First-principles data

Task: estimate the r²SCAN result for FeNi15Zn4 [P4/mmm, No. 123].
Answer: resistivity times mean free path along worst axis 15.8 ×10⁻¹⁶ Ω m² and spin polarisation of current 49 %

Q: What does r2SCAN+rVV10 give for Ba7In2SbN2 [Cmmm]?
A: The resistivity times mean free path along worst axis is 479 ×10⁻¹⁶ Ω m² and the spin polarisation of current is -70 %.

Task: estimate the r2SCAN+rVV10 result for KTl2IrBr8 [P2/m, No. 10].
Answer: resistivity times mean free path along worst axis 75.9 ×10⁻¹⁶ Ω m²

Q: What does r²SCAN give for Sr2MnNi3Ge4 [P-4m2, No. 115]?
A: The resistivity times mean free path along worst axis is 44.9 ×10⁻¹⁶ Ω m² and the spin polarisation of current is 23 %.